Simulation summary

Compound & Symmetry & Case & observed & Functional & Remark & Result \\
\hline
BaHfAs2 & R-3m & (11-20) surface, 6.0 Å film & - & DFT (r2SCAN) & - & electronic density of states near the Fermi level (within about 0.2 eV) 0.529 states/eV per atom \\
hexagonal InAu$_{2}$Ca & P6$_{3}$/mmc, No. 194 & (10-10)-oriented surface, 8.1 Å thick layer & - & r2SCAN+SOC & doubtful & electronic density of states near the Fermi level (within about 0.2 eV) 0.513 states/eV per atom \\
tetragonal InPt$_{2}$Sc & P4/mmm, No. 123 & (110)-oriented surface, 17.0 Å thick layer & - & hybrid DFT (HSE06) & - & electronic density of states near the Fermi level (within about 0.2 eV) 0.285 states/eV per atom \\
tetragonal PdRh$_{4}$Ta$_{5}$ & P4/mmm, No. 123 & - & - & HSE03 & - & electronic density of states near the Fermi level (within about 0.2 eV) 0.661 states/eV per atom \\
orthorhombic Fe$_{2}$LaC$_{2}$ & Fddd, No. 70 & (010)-oriented surface, 4.3 Å thick layer & - & DFT (PBEsol) & - & electronic density of states near the Fermi level (within about 0.2 eV) 0.842 states/eV per atom \\
MgLa2Y & I-4m2 & (100) surface, 4.9 Å film & - & vdW-DF-cx & - & electronic density of states near the Fermi level (within about 0.2 eV) 1.613 states/eV per atom \\
monoclinic Ga$_{4}$N$_{2}$PAs & Cm, No. 8 & - & - & r2SCAN+D4 & - & electronic density of states near the Fermi level (within about 0.2 eV) 0.086 states/eV per atom \\
tetragonal AlZn$_{2}$MgCa & I-4m2, No. 119 & (100)-oriented surface, 6.3 Å thick layer & - & DFT (PBEsol) & - & electronic density of states near the Fermi level (within about 0.2 eV) 0.618 states/eV per atom \\
monoclinic W$_{5}$Ta & C2/m, No. 12 & (100)-oriented surface, 19.0 Å thick layer & - & DFT (PBEsol) & - & electronic density of states near the Fermi level (within about 0.2 eV) 0.573 states/eV per atom \\
rhombohedral Al$_{2}$GaNi$_{4}$Y & R-3m, No. 166 & (10-10)-oriented surface, 4.6 Å thick layer & - & HSEsol & - & electronic density of states near the Fermi level (within about 0.2 eV) 0.414 states/eV per atom \\
rhombohedral vanadium aluminum carbide & R3m, No. 160 & - & V2AlC (P63/mmc): shear modulus 116 GPa, Young's modulus 235 GPa & DFT (PBEsol) & - & electronic density of states near the Fermi level (within about 0.2 eV) 0.528 states/eV per atom; average Fermi velocity 3.228 10⁵ m/s; Hill-averaged shear modulus G$_{H}$ 138.1 GPa; E$_{Hill}$ 330.4 GPa; c$_{11}$ 358.4 GPa; c$_{12}$ 76.97 GPa \\
RhCuSe4 & P2/m & - & - & DFT (PBEsol) & - & electronic density of states near the Fermi level (within about 0.2 eV) 0.277 states/eV per atom; Hill-averaged shear modulus G$_{H}$ 31.88 GPa; E$_{Hill}$ 78.83 GPa; Poisson's ratio (Voigt–Reuss–Hill average) 0.236; longitudinal wave speed c$_{L}$ in a polycrystal 3.666 km s⁻¹; transverse elastic wave velocity in the polycrystal 2.154 km s⁻¹ \\